| Formula | Symmetry | Case | Method | Remark | Result | experimental value |
|---|---|---|---|---|---|---|
| W | Im-3m | He migration by the interstitial mechanism, at the highest saddle for diffusion in three dimensions, He next to 3 W | r2SCAN | - | minimum He-W distance 1.82 Å; distance between the He atom and the closest W site of the perfect lattice 1.61 Å; jump length of He 1.12 Å | - |
| polar orthorhombic HfO2 doped with 6.25% Y (cation-site basis) with both compensating (1.56%) and uncompensated (1.56%) vacancies on the O sites | - | stress-free, one quasi-random Hf30Y2O62 cell, uniform polarization reversal with the polar and spacer layers swapping roles | LDA | not checked against measurements | ferroelectric switching energy barrier 56.5 meV per formula unit; energy of the switched state referenced to the as-built state, dopants staying on the same sites 8.6 meV per formula unit; c-axis spontaneous polarization, half the polarization change on switching 55.3 μC/cm² | - |
| H-covered 4H-SiC(000-1) | - | reaction SiH3(g) + H* → SiH4(g) (abstraction by a radical) at a surface C atom, 0.98 nm² cell | r²SCAN+rVV10 | not checked against measurements | ΔE_ads of the pre-reaction complex (negative when bound) -0.17 eV; reaction energy from separated reactants to separated products 0.39 eV; reaction energy from isolated reactants to adsorbed products (before desorption) 0.25 eV; desorption energy E_des of the gaseous product 0.15 eV | - |
| rock-salt LaSb | - | - | RPBE | without dispersion, so weakly bound layers or chains may lie too far apart | unit-cell edge length a 6.612 Å | a = 6.49 Å (rock salt) |
| hydroxylated α-Al2O3(0001), with 15.3 bridging OH per nm² | - | Al atom (bonded to Cl, and to O of the surface) of intact adsorbed AlCl, coverage 0.73 per nm² | r²SCAN on r²SCAN+rVV10 geometries | partly dissociated, with a bond stretched by over 18% | ground-state Bader charge of Al 0.95 e; QTAIM charge of Al in the presence of the core hole, including the hole's charge 1.38 e; increase in the adsorbate's Bader electron population with the core hole (an overestimate of the charge transfer) 0.36 | - |
| CH3O on Ru/Si-terminated RuSi(110) (CsCl prototype) | - | - | rev-vdW-DF2 | this method missed its lab check | E_form (ref. CH4(g), H2O(g), H2(g)) 0.63 eV | - |
| O-covered TiN(111) (1 ML O in the sites the next N layer would occupy), 1/3 of the O carrying H | - | reaction O-H* + Zr(NMe2)4 → O-Zr(NMe2)3* + HNMe2 (Zr(NMe2)4 = tetrakis(dimethylamido)zirconium), 0.93 nm² cell | r²SCAN+rVV10 | this method missed its lab check on barriers; from a constrained structure, not a true saddle | TS energy relative to separated reactants -1.66 eV | - |
| melt-quenched amorphous InGaZnO4 (quench rate 270 K/ps) | - | O atom (bonded to 2 In and 2 Zn at 1.98 to 2.25 Å), defect-free, quenched sample 6 | r2SCAN | such values missed their lab check; a learned potential made the glass | ¹⁷O quadrupole coupling constant (C_Q) -2.41 MHz; electric-field-gradient (EFG) asymmetry η 0.77 | - |
| (2×1) Si(100) with one chlorine atom chemisorbed on each atom of the surface dimers | - | etch step (*Ge)(*Si)(*SiCl)SiCl + HCl(g) → (*Si)(*SiCl)SiCl2 + *GeH (HCl breaking the Si-Ge back bond; Ge in place of one of the site's Si neighbours), 1.18 nm² cell | r²SCAN+rVV10 | not checked against measurements | ΔE_ads prior to reaction (< 0 when bound) -0.17 eV; product energy minus the sum of the isolated reactant energies 0.29 eV | - |
| interstitial H in a stack of amorphous HfO2 between TaN(001) electrodes with 4.8 more O per nm² | - | 3.2 Å inside the electrode from interface 1, 8.0×10¹³ per cm² | r2SCAN | one site in one model | nearest-neighbor distance of the H atom, to Ta 1.75 Å; Bader charge of the H atom -0.51 e | - |
| gaseous NbOF | - | name: fluorooxoniobium | ωB97X-D3(BJ) | - | harmonic vibrational frequency of mode 1 of 3 (ascending order) 198 cm^-1; harmonic vibrational frequency of mode 2 of 3 (ascending order) 640 cm^-1; harmonic vibrational frequency of mode 3 of 3 (ascending order) 1050 cm^-1 | - |
| gas-phase reaction Ni(thd)2 → Ni(thd) + thd | - | thd: 2,2,6,6-tetramethyl-3,5-heptanedionato | a collision-limit estimate on r²SCAN-D4//PBE0-D3(BJ) | not checked against measurements; a ground state's spin is unsure | log10 of an upper bound on the high-pressure rate constant in s⁻¹ at 200 °C -22.9; log10 of an upper bound on the high-pressure rate constant in s⁻¹ at 300 °C -14.9; log10 of an upper bound on the high-pressure rate constant in s⁻¹ at 400 °C -9.2 | - |